First-principles data

crystal & space group & system & method & remark & result \\
\hline
CaPd2Ge2 & P4/nmm & - & r²SCAN, for the best-conducting or the mean polarisation & - & lowest plasmon energy for the electric field along the most conductive direction or averaged over directions 13.09 eV \\
Hf2Se & P63/mmc & - & r²SCAN+rVV10, for the best-conducting or the mean polarisation & - & lowest plasmon energy for the electric field along the most conductive direction or averaged over directions 19.17 eV \\
NiAs-type PtSn & - & - & r²SCAN, for the best-conducting or the mean polarisation & - & lowest plasmon energy for the electric field along the most conductive direction or averaged over directions 15.00 eV \\
TaRhP$_2$ & No. 194 & wavelength: 633, thickness: 10 & r²SCAN, for the best-conducting or the mean polarisation & - & lowest plasmon energy for the electric field along the most conductive direction or averaged over directions 21.90 eV \\
Ta$_2$W$_5$Ru & No. 123 & wavelength: 633, thickness: 10 & PBE, for the best-conducting or the mean polarisation & - & lowest plasmon energy for the electric field along the most conductive direction or averaged over directions 14.99 eV \\
CaZn2 & P6/mmm & - & r²SCAN, for the best-conducting or the mean polarisation & above a zero of ε1 at 3.58 eV that is too damped to count & lowest plasmon energy for the electric field along the most conductive direction or averaged over directions 10.99 eV \\
YCBr & No. 12 & wavelength: 633, thickness: 10 & PBEsol, for the best-conducting or the mean polarisation & - & lowest plasmon energy for the electric field along the most conductive direction or averaged over directions 2.33 eV \\
NaPtB & No. 187 & - & r²SCAN, for the best-conducting or the mean polarisation & - & lowest plasmon energy for the electric field along the most conductive direction or averaged over directions 2.13 eV \\
CaLuBe$_2$B$_2$ & No. 187 & - & r²SCAN, for the best-conducting or the mean polarisation & - & lowest plasmon energy for the electric field along the most conductive direction or averaged over directions 3.69 eV \\
ZrTi$_3$Sn$_2$C$_2$ & No. 156 & - & r²SCAN, for the best-conducting or the mean polarisation & - & lowest plasmon energy for the electric field along the most conductive direction or averaged over directions 16.16 eV \\
Ca2PtAg & Fm-3m & - & r²SCAN, for the best-conducting or the mean polarisation & above a zero of ε1 at 4.45 eV that is too damped to count & lowest plasmon energy for the electric field along the most conductive direction or averaged over directions 10.00 eV \\
Sr$_2$GaSn & No. 38 & wavelength: 633, thickness: 10 & r²SCAN, for the best-conducting or the mean polarisation & - & lowest plasmon energy for the electric field along the most conductive direction or averaged over directions 11.13 eV; photon energy at which the interband ε$_2$ reaches 1 for the best-conducting or the mean polarization 0.38 eV \\
Ca$_2$Cu$_2$Br & No. 194 & wavelength: 633, thickness: 10 & r²SCAN+rVV10, for the best-conducting or the mean polarisation & - & lowest plasmon energy for the electric field along the most conductive direction or averaged over directions 9.48 eV \\
Zn$_8$BN & No. 156 & - & r²SCAN, for the best-conducting or the mean polarisation & above a zero of ε1 at 1.73 eV that is too damped to count & lowest plasmon energy for the electric field along the most conductive direction or averaged over directions 10.40 eV \\
delafossite platinum cobaltate & - & - & r²SCAN+rVV10, for the best-conducting or the mean polarisation & - & lowest plasmon energy for the electric field along the most conductive direction or averaged over directions 5.30 eV \\
Pd$_2$B & No. 164 & wavelength: 633, thickness: 10 & PBEsol, for the best-conducting or the mean polarisation & - & lowest plasmon energy for the electric field along the most conductive direction or averaged over directions 10.35 eV \\
CaNi$_2$Si & No. 194 & - & r²SCAN, for the best-conducting or the mean polarisation & - & lowest plasmon energy for the electric field along the most conductive direction or averaged over directions 4.29 eV \\
Ca$_2$Pd & No. 62 & wavelength: 633, thickness: 10 & PBEsol, for the best-conducting or the mean polarisation & - & lowest plasmon energy for the electric field along the most conductive direction or averaged over directions 9.05 eV \\
SrBiAs & No. 11 & - & r²SCAN, for the best-conducting or the mean polarisation & - & lowest plasmon energy for the electric field along the most conductive direction or averaged over directions 13.35 eV \\
Ca$_2$Pb$_5$Si & No. 123 & wavelength: 532, thickness: 10 & PBEsol, for the best-conducting or the mean polarisation & - & lowest plasmon energy for the electric field along the most conductive direction or averaged over directions 12.55 eV \\
Sc4Se4S & C2/m & - & r²SCAN, for the best-conducting or the mean polarisation & above a zero of ε1 at 1.51 eV that is too damped to count & lowest plasmon energy for the electric field along the most conductive direction or averaged over directions 10.56 eV \\
LiCuAl$_2$ & No. 164 & - & r²SCAN, for the best-conducting or the mean polarisation & above a zero of ε1 at 1.69 eV that is too damped to count & lowest plasmon energy for the electric field along the most conductive direction or averaged over directions 15.31 eV \\
ZrICl & No. 156 & - & r²SCAN+rVV10, for the best-conducting or the mean polarisation & - & lowest plasmon energy for the electric field along the most conductive direction or averaged over directions 2.33 eV \\
Hf$_3$TiN$_2$Cl$_4$ & No. 6 & - & r²SCAN+rVV10, for the best-conducting or the mean polarisation & - & lowest plasmon energy for the electric field along the most conductive direction or averaged over directions 22.36 eV \\